When an O atom (bonded to 1 In, 1 Ga and 1 Zn; 3.73 Å from the defect) at an O vacancy holding two H (charge 0; as two H on metals; the missing O was bonded to 2 Ga and 1 Zn; nearest metals Zn at 1.8 Å, Ga at 2.0 Å, Ga at 2.2 Å, In at 3.6 Å and Zn at 3.7 Å) in a-InGaZnO$_{4}$ obtained at a quenching rate of 270 K ps⁻¹ is calculated with DFT (r2SCAN) (remark: such values missed their lab check; a learned potential made the glass; includes a lasting rearrangement of the glass), the C_Q(¹⁷O) is 5.03 MHz and the quadrupolar asymmetry parameter η$_{Q}$ is 0.65.